Computed values

PtNiK4Se4 (Cm)
functional: GGA-PBEsol
mean distance from the K site to its first shell of neighbours: 3.370 Å

RuK4O4 (C2/m)
functional: r²SCAN
mean distance from the K site to its first shell of neighbours: 2.742 Å